DFT results

Rb2PtH4 (P42/mnm) was studied in r2SCAN shifted to the HSE06 gap, where its onset of direct absorption at 1 per μm equals 4.47 eV, its calculated onset above band gap equals 0.02 eV, its onset of direct absorption at 10 per μm equals 4.56 eV, its direct absorption at 589 nm equals 0.00 per μm and its efficiency of an ideal solar cell 0.5 μm thick by direct absorption equals 0.0 %.
Within r2SCAN shifted to the HSE06 gap, RbZnH$_{2}$Se$_{2}$O$_{6}$Cl (P2/c) is found to have an onset of direct absorption at 1 per μm of 6.19 eV, a calculated onset above band gap of 0.28 eV, an onset of direct absorption at 10 per μm of 6.51 eV, a direct absorption at 589 nm of 0.00 per μm and an efficiency of an ideal solar cell 0.5 μm thick by direct absorption of 0.0 %.